hydroxylated wurtzite ZnO(0001), with 5.6 bridging OH per nm², reaction O-H* + Sn(OMe)4 → O-Sn(OMe)3* + MeOH (first ligand exchange), 1.08 nm² cell by RPBE//r2SCAN+rVV10 (remark: r2SCAN+rVV10 missed its lab check on barriers; other bonds change too; the polar slab has an unscreened field) -> activation barrier relative to the adsorbed state 0.18 eV, overall kinetic barrier for reaction and desorption (largest cumulative climb between any state and a later one) 0.18 eV
Al3Zr (space group I4/mmm), Cl-for-Al substitution, the 4d Al site, D023 structure by DFT-r2SCAN (remark: not checked against measurements) -> formation energy relative to the most stable Cl site in the extreme Al-rich limit, where a native defect has zero formation energy 2.26 eV, formation energy relative to the most stable Cl site in the extreme Zr-rich limit, where a native defect has zero formation energy 0.13 eV, ΔEf relative to the most stable Cl site (midpoint chemical potentials) 0.39 eV
added copper atom in sp²-hybridized amorphous BN, charge q = +1, average of all cells by DD-PBE0 on r2SCAN geometries (remark: not checked against measurements; the glass is a bond-switching model; the guest binds to a flaw of the glass in some cells; may be too low, as a lower state was found) -> activation barrier for moving 10 Å from the ground-state site 1.95 eV
S solute at the bcc Mo Σ7 (321)[-111] STGB, solute coverage 1.08 atoms/nm² by RPBE (remark: the same calculation in r2SCAN missed its lab check) -> E_seg at the most stable site (reference: most stable site in bulk Mo, negative = bound) -2.19 eV